Simulation summary

Task: estimate the PET-OMat-S (machine-learned potential) result for Sr2Cu2SnSe5 in C2/m.
Answer: formation energy from the elements -0.94 eV/atom

Task: estimate the DFT-r2SCAN result for K2In2O2TeS in Pmm2.
Answer: formation energy from the elements -1.18 eV/atom

Q: What does rev-vdW-DF2 give for LaHBrI in P-3m1?
A: The formation energy from the elements is -1.70 eV/atom.

Q: What does r²SCAN+D3(BJ) give for CIn4Cl6O in R3m?
A: The formation energy from the elements is -0.94 eV/atom.